Crystal & Symmetry & System & Functional & Remark & E$_{surf}$ [J m⁻²] \\
\hline
PtPdIn & C2/m & (010) surface, 4.1 Å film & r²SCAN & - & 1.45 \\
Zr3TaN2 & Cmcm & (100) surface, 11.4 Å film & r²SCAN & - & 2.38 \\
SrPtPoO6 & P312 & (11-20) surface, 10.8 Å film & rMS-RPBEl & doubtful: it includes the strain energy of another functional's geometry & 1.09 \\
Mg$_2$SeTe (110) surface & I$\bar{4}$2d & t$_{film}$ = 13.1 Å & MACE-MPA-0 (machine-learned potential) & - & 0.36 \\
Al2AsSb & Amm2 & (010) surface, 8.1 Å film & HSE & doubtful: it includes the strain energy of another functional's geometry & 0.48 \\
AgAuCuSn (001) surface & P2$_1$/m & t$_{film}$ = 10.4 Å & PET-OMAD-S (machine-learned potential) & - & 0.63 \\
KAuCl2(11-20) surface & P63/mmc & 9.9 Å film & MS1 & doubtful: it includes the strain energy of another functional's geometry & 0.10 \\
Ti$_2$GaN (11$\bar{2}$0) surface & R3m & t$_{film}$ = 7.4 Å & HSE & doubtful: it includes the strain energy of another functional's geometry & 2.28 \\
CaHgSn (11$\bar{2}$0) surface & P6$_3$mc & t$_{film}$ = 9.6 Å & GGA-PBEsol & - & 0.80 \\
LaIr$_2$Ge$_2$ (100) surface & P4/nmm & t$_{film}$ = 8.5 Å & optB88-vdW & doubtful: it includes the strain energy of another functional's geometry & 1.35 \\
Pd$_6$ZnSi (100) surface & I4/mmm & t$_{film}$ = 10.1 Å & HSE03 & doubtful: it includes the strain energy of another functional's geometry & 1.26 \\
LaAuZn$_2$Ge (100) surface & I4mm & t$_{film}$ = 6.3 Å & HSE & doubtful: it includes the strain energy of another functional's geometry & 1.19 \\